Computed values

Q: What does DFT (LDA) give for HfFePd$_{6}$ (P4/mmm) (-1.6% biaxial strain parallel to (001))?
A: The density of states within about 0.2 eV of the Fermi level is 0.539 states/eV per atom, the spin polarisation near the Fermi level is -26.32 %, the largest spin moment on one atom is 3.310 μB, the magnetocrystalline anisotropy (positive for an easy axis) is 0.012 meV/atom, the magnetocrystalline anisotropy per volume (positive for an easy axis) is 0.141 MJ/m³ and the orbital moment of the most magnetic element is 0.085 μB.

Q: What does PET-OMat-S (machine-learned potential) give for Ni$_{5}$MgAs (P4/mmm)?
A: The elastic constant C44 is 73.89 GPa, the Poisson's ratio (Hill average) is 0.333, the longitudinal speed of sound in a polycrystal is 5.354 km/s, the transverse speed of sound in a polycrystal is 2.677 km/s and the elastic Debye temperature is 383.8 K.

Q: What does DFT-PBEsol give for LuS (P63/mmc)?
A: The density of states within about 0.2 eV of the Fermi level is 0.268 states/eV per atom.

Task: estimate the DFT (LDA) result for BaMnP (P4/nmm).
Answer: density of states within about 0.2 eV of the Fermi level 0.974 states/eV per atom, spin polarisation near the Fermi level -36.03 %, largest spin moment on one atom 1.163 μB, magnetocrystalline anisotropy (positive for an easy axis) 0.073 meV/atom, magnetocrystalline anisotropy per volume (positive for an easy axis) 0.500 MJ/m³ and orbital moment of the most magnetic element 0.030 μB